| crystal | symmetry | case | functional | remark | result |
|---|---|---|---|---|---|
| strontium tin oxide | Imma | Sr antisite on the Sn site | HSE | further charges may be stable; The perfect crystal gains by a distortion that a defect or a carrier set off in another calculation, so it is probably unstable at 0 K, and these numbers are for the undistorted form | (+2/+1) CTL above the VBM 0.31 eV; (+2/+1) CTL below the CBM 3.16 eV; (+1/0) CTL above the VBM 0.73 eV; (+1/0) CTL below the CBM 2.74 eV; (0/-2) CTL above the VBM 1.03 eV; (0/-2) CTL below the CBM 2.44 eV |
| Zr5Te4 | I4/m | dilute solid solution of manganese | r²SCAN | it replaces Zr; with a chemical potential of -0.33 eV for the replaced atom | enthalpy of solution from the pure element 0.83 eV |